Calculated properties

Compound	Case	Theory	Remark	Initial-state Zn 1s core-level shift (CLS) from the mean Zn binding energy in the defect-free film [eV]	Initial-state contribution to the Zn 1s binding energy shift, referenced to the same atom with no defect present [eV]
a-InGaZnO4 at a low density of 5.53 g/cm³	Zn atom (bonded to 4 O; 3.54 Å from the defect) at an O vacancy holding two H (charge 0; as two H on metals; the missing O was bonded to 2 In, 1 Ga and 1 Zn; nearest metals Ga at 1.7 Å, Zn at 2.1 Å, In at 2.5 Å, In at 2.8 Å and Ga at 2.9 Å)	DFT (r2SCAN)	not checked against measurements; a learned potential made the glass; with the core hole its sign may differ	0.51	-0.17